Simulation summary

## barium tetrafluorobromate (BaBr2F8) (I-4), O_F (site 2 of 4), 1 out of 32
HSE06 results
energy of substitution: 2.45 eV

## 9R-barium ruthenate (R-3m), Mg_Ru (site 2 of 2), 1 out of 6
PBEsol results
energy of substitution: -2.97 eV

## Ti2V5W5 (P3m1), Ta_V (next to 2 Ti, 3 V and 9 W), 1 out of 15
WC results
remark: doubtful: it includes the strain energy of another functional's geometry
energy of substitution: 0.11 eV

## cubic barium zirconate, Y_Ba, 1 out of 8
HSE06 results
remark: doubtful: it includes the strain energy of another functional's geometry
energy of substitution: 1.87 eV

## HfFe4Pt (F-43m), Ta_Hf, 1 out of 4
PBEsol results
energy of substitution: 0.34 eV

## Pb2SnSe2Te (P-3m1), Bi_Te, 1 out of 4
mBEEF results
remark: doubtful
energy of substitution: 1.40 eV

## γ-molybdenum monocarbide, Pb_Mo, 1 out of 18
BLYP results
remark: doubtful: it includes the strain energy of another functional's geometry
energy of substitution: 7.59 eV

## La2PdAs2 (P63/mmc), Pt_Pd, 1 out of 6
MACE-MPA-0 (machine-learned potential) results
energy of substitution: -0.17 eV

## Hf3ZnGa3 (C2/m), Ge_Ga (next to 1 Ga, 5 Hf and 3 Zn), 1 out of 18
SevenNet-0 (machine-learned potential) results
energy of substitution: 0.04 eV

## V2TiMoO8 (Cmm2), S_O (site 3 of 4), 1 out of 16
PBEsol results
energy of substitution: 4.06 eV

## α-tungsten diphosphide, substitutional vanadium impurity at the W site, 1 out of 12
r²SCAN+SOC results
remark: doubtful: it includes the strain energy of another functional's geometry
energy of substitution: -0.95 eV

## InGa3Al2As6 (P1), Sn_In, 1 out of 4
AM05 results
remark: doubtful: it includes the strain energy of another functional's geometry
energy of substitution: 0.83 eV

## Ga6AlP3As4 (Cm), Cd_Ga (site 3 of 6), 1 out of 18
PBEsol results
energy of substitution: 1.22 eV

## In5P2As3 (C2), Si_P, 1 out of 6
MS0 results
remark: doubtful: it includes the strain energy of another functional's geometry
energy of substitution: 1.90 eV

## wolframite-type indium tantalate, Ca_In, 1 out of 4
r²SCAN results
energy of substitution: -0.89 eV

## La3CuSiS7 (P63), Te substituting for S (site 2 of 3), 1 in 14
r²SCAN results
energy of substitution: 1.69 eV